First-principles data

We ran r²SCAN+rVV10 on the reaction SiCl3* + H* → SiCl2* + HCl(g) (elimination from an adsorbed fragment; the group's Cl leaves with the other site's H) at neighbouring atoms of two dimers in one row (Si-SiCl3 and Si-H) on otherwise H-covered Si(001)-2×1 (2.36 nm² cell) (remark: not checked against measurements) and found that its reaction energy to infinitely separated products (best site among those sampled) is 2.11 eV.